Calculated properties

Compound	Symmetry	Method	Remark	Result
hexagonal FeNiGe	-	r2SCAN	not the ground state	density of states within about 0.2 eV of the Fermi level 0.803 states/eV per atom; spin polarisation near the Fermi level -64.58 %; largest spin moment on one atom 2.818 μB
Ag6InAl	R-3	LDA	-	density of states within about 0.2 eV of the Fermi level 0.238 states/eV per atom